Computed values

formula & system & functional & remark & result \\
\hline
a-InGaO (In:Ga = 2:1) & In atom (bonded to 5 O at 2.03 to 2.18 Å), pristine, quenched model 5 & r2SCAN with semicore states & such values missed their lab check, which had only other elements; a learned potential made the glass & quadrupole coupling C_Q of ¹¹⁵In -180 MHz \\
a-In–Ga–Zn–O with cation ratio In:Ga:Zn = 2:3:1 & In atom (bonded to 5 O and 1 H; to 6 O without the defect; 2.16 Å from the defect) at an O vacancy holding two H (charge +2; as one H on metal and a hydroxyl; the missing O was bonded to 1 In, 2 Ga and 1 Zn; nearest metals Ga at 1.8 Å, Ga at 2.3 Å, In at 2.4 Å, Zn at 2.8 Å and Ga at 3.4 Å) & LAK on r2SCAN geometries & such values missed their lab check, which had only other elements; a learned potential made the glass & quadrupole coupling C_Q of ¹¹⁵In 266 MHz \\
amorphous In-Ga oxide (In:Ga = 1:2) & In atom (bonded to 6 O; 3.47 Å from the defect) at an O vacancy holding one H (charge -1; as H on metal; the missing O was bonded to 1 In and 3 Ga; nearest metals Ga at 1.4 Å, Ga at 2.0 Å, Ga at 2.3 Å, In at 3.1 Å and Ga at 3.3 Å) & r2SCAN & such values missed their lab check, which had only other elements; a learned potential made the glass; metals trap two of the electrons, and in HSE06 such forms are almost never as stable as charge +1 & quadrupole coupling C_Q of ¹¹⁵In -213 MHz; field-gradient asymmetry η 0.22 \\
a-In–Ga–Zn–O with cation ratio In:Ga:Zn = 10:1:1 & In atom (bonded to 5 O at 2.08 to 2.15 Å), pristine, quenched model 5 & LAK on r2SCAN geometries & such values missed their lab check, which had only other elements; a learned potential made the glass & quadrupole coupling C_Q of ¹¹⁵In 156 MHz \\
amorphous In-Ga-Zn oxide (In:Ga:Zn = 1:2:1) & In atom (bonded to 7 O; to 6 O without the defect; 3.96 Å from the defect) at an O vacancy holding two H (charge 0; as two H on metals; the missing O was bonded to 2 Ga and 1 Zn; nearest metals Ga at 1.7 Å, Zn at 2.6 Å, Ga at 2.6 Å, Ga at 3.1 Å and Ga at 3.1 Å) & LAK on r2SCAN geometries & such values missed their lab check, which had only other elements; a learned potential made the glass; includes a lasting rearrangement of the glass & quadrupole coupling C_Q of ¹¹⁵In -156 MHz \\
a-InZnO (In:Zn = 2:1) & In atom (with a share of the trapped electrons; neighbours O at 2.10, 2.10 and 2.14 Å; nearest metal In at 2.84 Å; 1.42 Å from the defect) at an O vacancy (charge 0; the missing O was bonded to 4 In; nearest metals In at 1.4 Å, In at 2.0 Å, In at 2.4 Å, In at 2.8 Å and Zn at 3.7 Å) & LAK on r2SCAN geometries & such values missed their lab check, which had only other elements; a learned potential made the glass & quadrupole coupling C_Q of ¹¹⁵In 211 MHz; field-gradient asymmetry η 0.26 \\
a-In–Ga–Zn–O with cation ratio In:Ga:Zn = 4:1:1 & In atom (bonded to 6 O at 2.08 to 2.62 Å), pristine, quenched model 7 & r2SCAN with semicore states & such values missed their lab check, which had only other elements; a learned potential made the glass & quadrupole coupling C_Q of ¹¹⁵In -276 MHz \\
a-InGaO (In:Ga = 3:1) & In atom (bonded to 6 O at 2.08 to 2.52 Å), pristine, quenched model 7 & LAK on r2SCAN geometries & such values missed their lab check, which had only other elements; a learned potential made the glass & quadrupole coupling C_Q of ¹¹⁵In -144 MHz \\
amorphous In-Ga-Zn oxide (In:Ga:Zn = 3:2:1) & In atom (neighbours O at 2.07, 2.10, 2.11, 2.11 and 2.26 Å; nearest metal Ga at 2.91 Å; 2.33 Å from the defect) at an O vacancy (charge +2; the missing O was bonded to 4 In; nearest metals In at 2.3 Å, In at 2.5 Å, In at 2.6 Å, In at 2.9 Å and In at 3.2 Å) & LAK on r2SCAN geometries & such values missed their lab check, which had only other elements; a learned potential made the glass & quadrupole coupling C_Q of ¹¹⁵In 206 MHz; field-gradient asymmetry η 0.78 \\
a-In–Ga–Zn–O with cation ratio In:Ga:Zn = 5:1:6 & In atom (bonded to 5 O; 4.00 Å from the defect) at an O vacancy with one H 2.5 Å away (charge -1; as H on metal; the missing O was bonded to 3 In; the metals nearest to the vacant site are In at 1.9 Å, In at 2.2 Å, In at 2.4 Å, In at 2.5 Å and Ga at 3.6 Å) & HSE06 on r2SCAN geometries & such values missed their lab check, which had only other elements; a learned potential made the glass; it may ionize in a larger cell; metals trap two of the electrons, and in HSE06 such forms are almost never as stable as charge +1; includes a lasting rearrangement of the glass & quadrupole coupling C_Q of ¹¹⁵In -189 MHz \\
a-InGaO (In:Ga = 1:1) & In atom (bonded to 6 O; 3.77 Å from the defect) at an O vacancy with one H 2.1 Å away (charge -1; as H on metal; the missing O was bonded to 3 Ga; the metals nearest to the vacant site are Ga at 1.7 Å, In at 1.7 Å, Ga at 2.7 Å, Ga at 3.3 Å and Ga at 3.4 Å) & HSE06 on r2SCAN geometries & such values missed their lab check, which had only other elements; a learned potential made the glass; metals trap two of the electrons, and in HSE06 such forms are almost never as stable as charge +1; includes a lasting rearrangement of the glass & quadrupole coupling C_Q of ¹¹⁵In 107 MHz \\
a-InZnO (In:Zn = 1:3) & In atom (bonded to 5 O; to 6 O without the defect; 2.58 Å from the defect) at an O vacancy with one H 2.1 Å away (charge -1; as H on metal; the missing O was bonded to 2 In and 2 Zn; the metals nearest to the vacant site are Zn at 1.7 Å, In at 2.0 Å, Zn at 2.3 Å, In at 2.6 Å and Zn at 2.6 Å) & r2SCAN & such values missed their lab check, which had only other elements; a learned potential made the glass; it may ionize in a larger cell; metals trap two of the electrons, and in HSE06 such forms are almost never as stable as charge +1 & quadrupole coupling C_Q of ¹¹⁵In 310 MHz; field-gradient asymmetry η 0.17 \\
a-In–Ga–Zn–O with cation ratio In:Ga:Zn = 2:1:3 & In atom (with a share of the trapped electrons; neighbours O at 2.07, 2.11, 2.21 and 2.64 Å; nearest metal In at 2.74 Å; 3.52 Å from the defect) at interstitial H (charge -1; as a hydroxyl; nearest metals Zn at 2.4 Å, Zn at 2.5 Å, Ga at 2.5 Å, In at 2.8 Å and Ga at 3.0 Å) & HSE06 on r2SCAN geometries & such values missed their lab check, which had only other elements; a learned potential made the glass; metals trap two of the electrons, and in HSE06 such forms are almost never as stable as charge +1; includes a lasting rearrangement of the glass & quadrupole coupling C_Q of ¹¹⁵In -315 MHz; field-gradient asymmetry η 0.84 \\
amorphous In$_{2}$O$_{3}$ & In atom (bonded to 5 O at 2.12 to 2.20 Å), pristine, quenched model 7 & LAK on r2SCAN geometries & such values missed their lab check, which had only other elements; a learned potential made the glass & quadrupole coupling C_Q of ¹¹⁵In 290 MHz \\
a-InGaZnO$_{4}$ model prepared by cooling at 3 K/ps & In atom (bonded to 5 O; 3.16 Å from the defect) at an O vacancy (charge +2; the missing O was bonded to 1 In and 1 Ga; nearest metals In at 2.3 Å, Zn at 2.9 Å, Ga at 3.1 Å, In at 3.2 Å and In at 3.3 Å) & r2SCAN & such values missed their lab check, which had only other elements; a learned potential made the glass; includes a lasting rearrangement of the glass & quadrupole coupling C_Q of ¹¹⁵In 235 MHz; field-gradient asymmetry η 0.58 \\
a-InZnO (In:Zn = 5:1) & In atom (bonded to 5 O; to 6 O without the defect; 2.68 Å from the defect) at an O vacancy (charge +2; the missing O was bonded to 4 In; nearest metals In at 2.4 Å, In at 2.4 Å, In at 2.6 Å, In at 2.7 Å and In at 3.6 Å) & HSE06 on r2SCAN geometries & such values missed their lab check, which had only other elements; a learned potential made the glass & quadrupole coupling C_Q of ¹¹⁵In 336 MHz \\